Calculated properties

(101) Nb₅S₄ surface (space group I4/m, #87), 6.2 Å thin film / r2SCAN+SOC / DOS near E_F (about ±0.2 eV) 0.506 states/eV per atom
Mg₃Y₃AuAgCu (space group P3, #143) / r2SCAN meta-GGA / unit-cell edge length a 7.628 Å / c-axis lattice parameter 4.017 Å
defect chalcopyrite HgAl₂S₄, zinc on the aluminum site (Zn_Al) (site 2 of 2), site fraction 1/16 / optPBE-vdW (remark: doubtful: it includes the strain energy of another functional's geometry) / energy of substitution 2.76 eV
(112̄0) LaFe₂Si surface (space group R3m, #160), 5.9 Å thin film / HSE06 hybrid DFT / net magnetization 1.19 μB/atom
La₂AgSi₂ (space group P4/mbm, #127), neutral interstitial boron atom (Bᵢ), pure-element reservoirs, 30-atom supercell / HSE06 hybrid DFT (remark: doubtful: it includes the strain energy of another functional's geometry) / defect formation enthalpy ΔH_f 0.80 eV
(112̄0) SrRhF₆ surface (space group R3̄m, #166), 3.6 Å thin film / PBEsol+SOC / electron affinity χ 6.90 eV
monoclinic LaTaO₄, carbon on the oxygen site (C_O) (site 3 of 4), 3.12% C doping / RS-DDH / calculated maximum gap around the Fermi energy 2.945 eV / calculated E_LUMO − E_HOMO 2.945 eV / total spin magnetic moment of the cell 2 μB / maximum site-projected spin moment 0.718 μB
AgBiW₂O₈ (space group C2/m, #12) / r2SCAN meta-GGA / calculated maximum gap around the Fermi energy 2.917 eV / calculated E_LUMO − E_HOMO 2.917 eV
(010) MgPd₃P surface (space group P2₁/m, #11), 7.8 Å thin film / vdW-DF-C09 (remark: doubtful: it includes the strain energy of another functional's geometry) / surface energy per unit area 1.47 J/m^2
Fe₂Al₃Si (space group Fd3̄m, #227) / WC / DOS near E_F (about ±0.4 eV) 0.589 states/eV per atom
(010) Al₂Te₃ surface (space group Cc, #9), 6.3 Å thin film / DFT-LDA / IP 5.13 eV
W3Mo3Cr2N8 (space group P3m1), C substituting for N (site 8 of 8), 4.17% C / r2SCAN meta-GGA / DOS near E_F (about ±0.4 eV) 0.457 states/eV per atom
ZnMoF₆ (space group C2/m, #12) / rVV10 / E_f -2.45 eV/atom
Mo₂VSe₆ (space group Cm, #8) / BEEF-vdW / DOS near E_F (about ±0.2 eV) 0.359 states/eV per atom / electron spin polarization in an energy window around E_F -11.90 % / maximum site-projected spin moment 0.565 μB
(100) BaMg₂AuZn surface (space group I4mm, #107), 9.0 Å thin film / HSE06 hybrid DFT / DOS near E_F (about ±0.2 eV) 0.516 states/eV per atom
Sb2Te3 (space group P-3m1), sheet, 3 layers / HSE06+D3 / cleavage energy E_cl 0.24 J/m^2
Y4C2Te (space group R-3m), (11-20) surface, 9.2 Å film / r2SCAN meta-GGA / electron work function 3.18 eV
NaMg₂AlS₄ (space group I4̄2m, #121) / PET-MAD-S 1.6 (machine-learned potential) (remark: without LO-TO splitting) / maximum zone-center phonon frequency (no LO-TO splitting) 433 cm-1
(001) ScNiP surface (space group Pnma, #62), 14.0 Å thin film / WC (remark: doubtful) / electron work function 2.42 eV
MgCd2ZnO4 (space group C2/m), Hg substituting for Cd, 1 in 8 / DFT-LDA (remark: doubtful: it includes the strain energy of another functional's geometry) / energy of substitution 1.73 eV
La2AsSe (space group I41/amd) / DFT (PBEsol) / lowest ω_opt(Γ) (< 0 if imaginary) 74.89 cm-1
CdCl2-type CoCl₂, 2D form, 2-layer stack / DFT (PBEsol) / net magnetization 1.00 μB/atom
Ti₆C₅O (space group C2/m, #12), neutral titanium-site vacancy (V_Ti) (site 2 of 2), supercell size: 36 atoms / optPBE-vdW / DOS near E_F (about ±0.4 eV) 0.238 states/eV per atom
PbCdBr₂I₂ (space group C2/m, #12), 2D form, 3-layer stack / PBEsol+D3(BJ) / electron affinity χ 3.69 eV
SnB2O3F2 (space group P31m) / rVV10 / incompressibility 71 GPa
LaCu₂GaSn (space group P4/nmm, #129) / r2SCAN meta-GGA / E_f -0.51 eV/atom
Ca₄MgAg₅ (space group P4/mmm, #123), tin on the magnesium site (Sn_Mg), site fraction 1/4 / r2SCAN meta-GGA / DOS near E_F (about ±0.4 eV) 0.518 states/eV per atom
FeCo₅Ga₂ (space group I4/mmm, #139), neutral iron-site vacancy (V_Fe), supercell size: 32 atoms / PBEsol+DMFT / largest persistent d-electron local moment in the paramagnet 2.530 μB / largest instantaneous d-electron local moment 2.757 μB
LaCoBN (space group P4/nmm), (100) surface, 16.6 Å film / HSEsol+SOC / DOS near E_F (about ±0.2 eV) 0.170 states/eV per atom
NbPtNi₄ (space group F4̄3m, #216) / r2SCAN meta-GGA / DOS near E_F (about ±0.4 eV) 0.830 states/eV per atom
Sc4InGeC2 (space group P-6m2) / DFT (PBEsol) (remark: without LO-TO splitting) / maximum zone-center phonon frequency (no LO-TO splitting) 556 cm-1
Cu2TeSe3 (space group Cc), (010) surface, 11.4 Å film / HSE06 hybrid DFT / calculated E_g (direct) 1.527 eV